r²SCAN on r²SCAN+rVV10 geometries gives a surface Ta atom (bonded to 5 N, and to C of the adsorbate; 0.6 Å below the adsorbate-free surface's top heavy atom; one of 2 alike) beside intact adsorbed benzene on structurally distorted (100)-oriented cubic TaN with a bare surface (surface concentration Γ = 0.65 nm⁻²) (remark: the thin slab distorts; the surface is metastable, as it has a lower form) a Q_Bader of Ta (ground state) of 1.94 e, a Bader charge of Ta with the core hole (hole charge included) of 1.42 e and a spread of initial-state Ta 4f7/2 binding-energy shifts over like sites (maximum minus minimum) of 0.09 eV.

r²SCAN on r²SCAN+rVV10 geometries gives a surface Ta atom (bonded to H and 10 Ta; level with the adsorbate-free surface's top heavy atom; one of 2 alike) beside the adsorbed product of the step OMe* → H2C=O* + H* (earlier: OMe is adsorbed alone) on pristine tantalum (110) substrate (surface concentration Γ = 0.81 nm⁻²) (remark: the product may have lower forms) a Q_Bader of Ta (ground state) of 0.08 e and a Bader charge of Ta with the core hole (hole charge included) of -0.62 e.